Calculated properties

Crystal	Space group	System	Theory	Lattice constant a [Å]	Lattice constant b [Å]	Lattice constant c [Å]	Mean distance from the doped site to its 4 nearest neighbours [Å]	Change in volume per atom [%]
Sn3Ge7Si6	Cm	P_Ge (site 2 of 7), 1/14 substitution	r2SCAN	26.60	4.056	7.065	2.558	-0.433